Calculations on AgBa2Br5 [C2/c, No. 15] with r²SCAN yield a calculated band gap of 2.8 eV. Calculations on ordered Sn0.25Si0.25Ge0.5 [Pmc21, No. 26] with HSE yield a calculated band gap of 0.3 eV. Calculations on Ta2CrRu [Fm-3m, No. 225] with HSE yield a calculated band gap of 0.0 eV. Calculations on MgCdZn2O4 [I-4m2] (+3% biaxial strain in the (001) plane, other dimensions held) with GGA-PBEsol yield a calculated band gap of 0.3 eV.